formula  case  theory  remark  result
non-crystalline In-Zn oxide of metal composition In:Zn = 1:1  Zn atom (bonded to 4 O; 2.60 Å from the defect) at interstitial H (charge -1; as a hydroxyl; nearest metals In at 2.6 Å, Zn at 2.6 Å, In at 2.6 Å, Zn at 2.7 Å and In at 2.9 Å)  HSE06 on r2SCAN geometries  such values missed their lab check; a learned potential made the glass; it may ionize in a larger cell; metals trap two of the electrons, and in HSE06 such forms are almost never as stable as charge +1  C_Q(⁶⁷Zn) 14.6 MHz
non-crystalline In-Zn oxide of metal composition In:Zn = 1:2  Zn atom (bonded to 4 O; 3.22 Å from the defect) at an O vacancy holding two H (charge 0; as two H on metals; the missing O was bonded to 4 In; nearest metals In at 2.3 Å, In at 2.6 Å, In at 2.6 Å, In at 2.8 Å and Zn at 3.0 Å)  HSE06 on r2SCAN geometries  such values missed their lab check; a learned potential made the glass  C_Q(⁶⁷Zn) 43.0 MHz
non-crystalline In-Zn oxide of metal composition In:Zn = 1:5  Zn atom (bonded to 4 O; 2.56 Å from the defect) at an O vacancy holding two H (charge +2; as one H on metal and a hydroxyl; the missing O was bonded to 3 In; nearest metals In at 2.1 Å, In at 2.2 Å, In at 2.9 Å, Zn at 3.5 Å and In at 3.6 Å)  HSE06 on r2SCAN geometries  such values missed their lab check; a learned potential made the glass  C_Q(⁶⁷Zn) 13.3 MHz
InGaZnO₄ in a low-density amorphous state at 4.75 g/cm³  Zn atom (bonded to 4 O at 1.85 to 2.05 Å), defect-free, quenched sample 6  r2SCAN with semicore states  such values missed their lab check; a learned potential made the glass; the sign means little, as η is near 1  C_Q(⁶⁷Zn) -33.4 MHz
amorphous Ga-Zn oxide (Ga:Zn = 1:2)  Zn atom (bonded to 4 O at 1.89 to 2.09 Å), defect-free, quenched sample 2  LAK on r2SCAN geometries  such values missed their lab check; a learned potential made the glass  C_Q(⁶⁷Zn) -26.0 MHz
amorphous mixed oxide of indium, gallium and zinc in the atomic proportions 5:1:6  Zn atom (bonded to 4 O; 2.59 Å from the defect) at interstitial H (charge +1; as a hydroxyl; nearest metals Zn at 2.5 Å, Zn at 2.6 Å, In at 2.6 Å, In at 2.6 Å and In at 2.8 Å)  HSE06 on r2SCAN geometries  such values missed their lab check; a learned potential made the glass  C_Q(⁶⁷Zn) 20.8 MHz
non-crystalline Ga-Zn oxide of metal composition Ga:Zn = 1:5  Zn atom (bonded to 5 O; 4.00 Å from the defect) at interstitial H (charge -1; as a hydroxyl; nearest metals Ga at 2.4 Å, Zn at 2.5 Å, Zn at 2.5 Å, Zn at 2.6 Å and Zn at 3.0 Å)  DFT (r2SCAN)  such values missed their lab check; a learned potential made the glass; it may ionize in a larger cell; metals trap two of the electrons, and in HSE06 such forms are almost never as stable as charge +1; includes a lasting rearrangement of the glass  C_Q(⁶⁷Zn) 17.8 MHz; quadrupole asymmetry parameter η 0.47
amorphous mixed oxide of indium, gallium and zinc in the atomic proportions 5:1:3  Zn atom (bonded to 4 O; 3.96 Å from the defect) at interstitial H (charge -1; as H on metal; nearest metals Zn at 1.7 Å, Ga at 1.7 Å, Zn at 2.8 Å, Zn at 2.9 Å and Ga at 3.1 Å)  DFT (r2SCAN)  such values missed their lab check; a learned potential made the glass; usually not the lowest form at this charge; includes a lasting rearrangement of the glass; the sign means little, as η is near 1  C_Q(⁶⁷Zn) -16.0 MHz; quadrupole asymmetry parameter η 0.97
amorphous mixed oxide of indium, gallium and zinc in the atomic proportions 4:2:3  Zn atom (bonded to 4 O; 2.54 Å from the defect) at interstitial H (charge -1; as a hydroxyl; nearest metals In at 2.3 Å, Zn at 2.5 Å, In at 2.6 Å, Zn at 2.8 Å and In at 2.9 Å)  LAK on r2SCAN geometries  such values missed their lab check; a learned potential made the glass; metals trap two of the electrons, and in HSE06 such forms are almost never as stable as charge +1; includes a lasting rearrangement of the glass  C_Q(⁶⁷Zn) 14.1 MHz
amorphous mixed oxide of indium, gallium and zinc in the atomic proportions 1:3:6  Zn atom (bonded to 4 O; 3.70 Å from the defect) at an O vacancy (charge +2; the missing O was bonded to 1 Ga and 2 Zn; nearest metals Zn at 1.9 Å, Ga at 2.4 Å, Zn at 2.5 Å, Ga at 2.8 Å and Zn at 3.6 Å)  LAK on r2SCAN geometries  such values missed their lab check; a learned potential made the glass  C_Q(⁶⁷Zn) 33.3 MHz
amorphous mixed oxide of indium, gallium and zinc in the atomic proportions 1:3:2  Zn atom (bonded to 4 O; 3.52 Å from the defect) at an O vacancy holding one H (charge +1; as H on metal; the missing O was bonded to 3 Ga; nearest metals Ga at 1.7 Å, Ga at 1.9 Å, Ga at 2.0 Å, Zn at 3.5 Å and Zn at 3.5 Å)  HSE06 on r2SCAN geometries  such values missed their lab check; a learned potential made the glass; the sign means little, as η is near 1  C_Q(⁶⁷Zn) -6.7 MHz
amorphous mixed oxide of indium, gallium and zinc in the atomic proportions 1:1:2  Zn atom (bonded to 3 O; to 4 O without the defect; 3.28 Å from the defect) at interstitial H (charge -1; as a hydroxyl; nearest metals Ga at 2.5 Å, Zn at 2.8 Å, In at 2.9 Å, Ga at 3.0 Å and Zn at 3.3 Å)  HSE06 on r2SCAN geometries  such values missed their lab check; a learned potential made the glass; metals trap two of the electrons, and in HSE06 such forms are almost never as stable as charge +1; includes a lasting rearrangement of the glass  C_Q(⁶⁷Zn) 22.3 MHz
amorphous Ga-Zn oxide (Ga:Zn = 2:1)  Zn atom (with a share of the trapped electrons; neighbours O at 1.93, 2.02 and 2.13 Å; nearest metal Ga at 2.35 Å; 3.72 Å from the defect) at interstitial H (charge -1; as a hydroxyl; nearest metals Ga at 2.4 Å, Zn at 2.4 Å, Ga at 2.7 Å, Ga at 2.9 Å and Ga at 2.9 Å)  LAK on r2SCAN geometries  such values missed their lab check; a learned potential made the glass; metals trap two of the electrons, and in HSE06 such forms are almost never as stable as charge +1; includes a lasting rearrangement of the glass  C_Q(⁶⁷Zn) -21.4 MHz; quadrupole asymmetry parameter η 0.65
amorphous mixed oxide of indium, gallium and zinc in the atomic proportions 2:1:2  Zn atom (bonded to 4 O; to 5 O without the defect; 2.94 Å from the defect) at interstitial H (charge -1; as H on metal; nearest metals Ga at 1.6 Å, Ga at 2.1 Å, Zn at 2.9 Å, Ga at 3.2 Å and Ga at 3.2 Å)  HSE06 on r2SCAN geometries  such values missed their lab check; a learned potential made the glass; usually not the lowest form at this charge  C_Q(⁶⁷Zn) 14.3 MHz
amorphous In-Ga-Zn oxide (In:Ga:Zn = 2:1:3)  Zn atom (bonded to 5 O at 1.91 to 2.45 Å), defect-free, quenched sample 2  r2SCAN with semicore states  such values missed their lab check; a learned potential made the glass  C_Q(⁶⁷Zn) -24.0 MHz
non-crystalline In-Zn oxide of metal composition In:Zn = 1:3  Zn atom (bonded to 4 O at 1.85 to 2.06 Å), defect-free, quenched sample 4  r2SCAN with semicore states  such values missed their lab check; a learned potential made the glass  C_Q(⁶⁷Zn) -32.9 MHz
amorphous mixed oxide of indium, gallium and zinc in the atomic proportions 2:2:1  Zn atom (bonded to 5 O; 2.63 Å from the defect) at interstitial H (charge +1; as a hydroxyl; nearest metals Zn at 2.5 Å, Zn at 2.6 Å, Ga at 2.7 Å, In at 2.7 Å and In at 2.9 Å)  DFT (r2SCAN)  such values missed their lab check; a learned potential made the glass  C_Q(⁶⁷Zn) 15.6 MHz; quadrupole asymmetry parameter η 0.62
amorphous mixed oxide of indium, gallium and zinc in the atomic proportions 3:1:2  Zn atom (bonded to 4 O; 3.54 Å from the defect) at interstitial H (charge +1; as a hydroxyl; nearest metals In at 2.4 Å, In at 2.6 Å, In at 2.8 Å, In at 2.9 Å and In at 3.4 Å)  DFT (r2SCAN)  such values missed their lab check; a learned potential made the glass  C_Q(⁶⁷Zn) 37.3 MHz; quadrupole asymmetry parameter η 0.52
amorphous mixed oxide of indium, gallium and zinc in the atomic proportions 1:1:4  Zn atom (bonded to 4 O; 2.79 Å from the defect) at an O vacancy (charge 0; the missing O was bonded to 4 Zn; nearest metals Zn at 1.7 Å, Zn at 1.8 Å, Zn at 2.0 Å, Zn at 2.1 Å and Zn at 2.8 Å)  HSE06 on r2SCAN geometries  such values missed their lab check; a learned potential made the glass  C_Q(⁶⁷Zn) 16.4 MHz
non-crystalline Ga-Zn oxide of metal composition Ga:Zn = 5:1  Zn atom (neighbours O at 2.02, 2.14, 2.19 and 2.29 Å; H at 1.64 Å; nearest metal Ga at 2.91 Å; 1.64 Å from the defect) at an O vacancy holding one H (charge -1; as H on metal; the missing O was bonded to 2 Ga and 1 Zn; nearest metals Ga at 1.2 Å, Ga at 1.8 Å, Zn at 2.5 Å, Ga at 3.3 Å and Ga at 3.3 Å)  LAK on r2SCAN geometries  such values missed their lab check; a learned potential made the glass; metals trap two of the electrons, and in HSE06 such forms are almost never as stable as charge +1  C_Q(⁶⁷Zn) 29.4 MHz; quadrupole asymmetry parameter η 0.11